DFT results

- Cu impurity in the Σ7 (0001) twist GB of hcp Ru, solute replacing Ru at 3.2 Å from the GB plane, coverage of 1 atom per 1.33 nm²: r²SCAN (remark: this method missed its lab check) segregation energy ΔE_seg from a bulk Ru substitutional site (negative if bound) 0.05 eV